compound, space group, method, remark, effective mass of electrons [m0]
LiFeHf2O6, Amm2, LAK, not the ground state; doubtful, 4.90